Simulation summary

dehydrated amorphous SiO$_{2}$ surface exposing strained silicon atoms and bearing 1.4 free OH groups per square nanometer, surface O atom (bonded to H and Si, and to Hf of the adsorbate; 0.3 Å below the adsorbate-free surface's top heavy atom) beside intact adsorbed HfBr4, coverage 0.69 × 10¹⁴ cm⁻²
functional: r²SCAN on r²SCAN+rVV10 geometries
remark: one small patch, and a learned potential made the glass; the surface is metastable, as it has a lower form; at best metastable, as a reacted form is lower
Bader charge on O in the ground state: -1.47 e
Bader atomic charge q(O) in the core-hole final state, hole charge counted: -1.07 e

SiO$_{2}$ on the (0001) and (000-1) surfaces of 4H-SiC, C atom (bonded to 3 Si at 1.78 to 1.79 Å; 0.0 Å from the defect's centre; 0.8 Å into the 4H-SiC from the interface at the C face (000-1) of 4H-SiC) at a C dangling bond (backed by three Si) (charge -1; 0.8 Å into the 4H-SiC from the interface at the C face (000-1) of 4H-SiC) in a stack
functional: r²SCAN ΔSCF on HSE06 geometries
remark: atoms' shifts narrowly missed their lab check; one small model of the interface
C 1s BE shift (reference: mean peak position inside defect-free 4H-SiC): -2.18 eV

amorphous In-Zn oxide (In:Zn = 2:1), In atom (bonded to 5 O and 1 H; to 5 O without the defect; 1.92 Å from the defect) at interstitial H (charge -1; as H on metal; nearest metals In at 1.8 Å, In at 1.9 Å, Zn at 2.9 Å, In at 3.0 Å and Zn at 3.4 Å)
functional: r²SCAN
remark: not checked against measurements; a learned potential made the glass; usually not the lowest form at this charge; without the cell's charged background, about 0.2 eV higher per unit of positive charge; with the core hole its sign may differ
initial-state ΔBE(In 1s) vs. the In mean in the defect-free film: 0.14 eV
initial-state In 1s core-level binding energy shift relative to the same atom in the defect-free structure: 0.10 eV

elemental ruthenium (space group P6$_{3}$/mmc), interstitial Br (Br$_\text{i}$) diffusion, along [001], the slowest diffusion direction
functional: r²SCAN + harmonic transition-state theory
remark: not checked against measurements; the small cell strains the interstitial, raising its energy; the small cell strains the saddle, raising its energy; most of the impurity would be trapped at vacancies, so a measured diffusivity would be lower
log10 diffusivity (m²/s, T = 100 °C): -19.2
log10 diffusivity (m²/s, T = 400 °C): -13.4
log10 diffusivity (m²/s, T = 800 °C): -10.7
Arrhenius activation energy E$_{a}$ of diffusion at 400 °C: 0.97 eV
common logarithm of the diffusion frequency factor D₀ in m²/s at 400 °C: -6.1